Calculations on the (111) surface of TiAuAl2 in P4/mmm with r2SCAN meta-GGA yield a vacuum work function of 4.39 eV.
Calculations on VAgAl intermetallic in #129 with r2SCAN meta-GGA yield a ΔE_f of -0.17 eV atom⁻¹.
With r2SCAN meta-GGA, we obtain for ZrPd6Zn intermetallic in #123 a ΔE_f of -0.62 eV atom⁻¹.
Calculations on Ba13Au14As14 in P-3 with r2SCAN meta-GGA yield a magnetic moment of 0.00 μB per atom.
With r2SCAN meta-GGA, we obtain for potassium niobium oxide (KNbO2) in #166 a magnetic moment of 0.00 μB per atom.
Calculations on Ni4Pd intermetallic in #71 with r2SCAN meta-GGA yield a magnetic moment of 0.68 μB per atom.
With a learned potential, on a structure that the potential relaxed and DFT didn't, we obtain for cesium lead tungsten oxide (Cs2PbW3O12) in #212 a volume of the MLFF-optimized structure without DFT optimization of 15.64 Å³/atom, a ΔE_f with both energy and relaxation from an ML potential instead of DFT of -2.080 eV atom⁻¹ and an energy relative to competing phases from a machine-learning potential, on a geometry optimized with the potential but not with DFT of 26 meV atom⁻¹.
With HSE06+D3, we obtain for Na2CdSiSe4 in #121 a magnetic moment of 0.00 μB per atom.